First-principles data

When Mg2Zn8Se2TeS7 (Pm) is calculated with PBEsol+D3(BJ) (remark: doubtful: it includes the strain energy of another functional's geometry), the ΔH_mix relative to MgZn4SeTe4 (R3m) and MgZn4SeS4 (R3m) is 10.38 meV/atom.